DFT results

[r²SCAN+rVV10] Ba2InCrTe5 (Cmc21): total magnetic moment per atom = 0.00 μB/atom